Calculated properties

Within hybrid DFT (HSE06), BiOsBa₂O₆ (R-3, rhombohedral) (+1.5% axial strain in the [1-100] direction) (remark: not the ground state) is found to have a c of 14.56 Å, a crystallographic density Dx of 8.344 g/cm³, a ⟨dNN⟩ of 2.160 Å, a minimum first-shell distance around Ba of 2.760 Å, a longest Ba–X distance (X = first-shell neighbor) of 3.140 Å and an average transverse strain of -0.561 %.

CdZnN₁₂ (P1, triclinic) was studied in DFT (r2SCAN) (remark: doubtful), where its c equals 7.327 Å.

cinnabar CdTe (P3121) (-1.2% biaxial strain in the (10-10) plane) was studied in DFT-PBEsol, where its c equals 10.14 Å, its crystallographic density Dx equals 6.651 g/cm³, its ⟨dNN⟩ equals 2.818 Å, its minimum first-shell distance around Cd equals 2.814 Å, its longest Cd–X distance (X = first-shell neighbor) equals 2.832 Å and its strain component in the direction normal to (10-10) equals 1.293 %. Experimentally, unstrained CdTe (F-43m) has a density of 5.86 g/cm³ (300 K).

Within hybrid DFT (HSE06), CrSbF₆ (R-3, rhombohedral) is found to have a c of 14.20 Å, a crystallographic density Dx of 3.642 g/cm³, a ⟨dNN⟩ of 1.949 Å, a minimum first-shell distance around Sb of 2.192 Å and a longest Sb–X distance (X = first-shell neighbor) of 2.192 Å.

Within DFT (r2SCAN), Sc₄Ba₃O₉ (R-3, rhombohedral) (remark: doubtful: two programs disagree under PBEsol) is found to have a c of 23.82 Å and a mean first-shell distance ⟨R⟩ for the Ba site of 2.820 Å.

Ir2CuZn (P4mm) (-1.5% uniaxial strain along [100]) was studied in DFT (r2SCAN), where its c equals 7.354 Å, its crystallographic density Dx equals 15.92 g/cm³, its ⟨dNN⟩ equals 2.622 Å, its minimum first-shell distance around Cu equals 2.593 Å, its longest Cu–X distance (X = first-shell neighbor) equals 2.718 Å and its average transverse strain equals 0.595 %.

alpha-VSr₂O₄ (I4/mmm, tetragonal) (ε_biax = +2.4% in the (100) plane) was studied in DFT (r2SCAN), where its c equals 13.01 Å, its crystallographic density Dx equals 5.098 g/cm³, its ⟨dNN⟩ equals 2.128 Å, its minimum first-shell distance around Sr equals 2.577 Å, its longest Sr–X distance (X = first-shell neighbor) equals 2.718 Å and its strain component in the direction normal to (100) equals -1.415 %. When unstrained VSr2O4 (K2NiF4 type, I4/mmm) is measured, a = 3.834, c = 12.587 Å (200 K, neutron powder diffraction).

Within DFT (r2SCAN), LuNi2Si2 (I4/mmm) (-2% uniaxial strain along [100]) is found to have a c of 9.528 Å, a crystallographic density Dx of 8.197 g/cm³, a ⟨dNN⟩ of 2.400 Å, a minimum first-shell distance around Lu of 2.969 Å, a longest Lu–X distance (X = first-shell neighbor) of 3.089 Å and an average transverse strain of 0.537 %.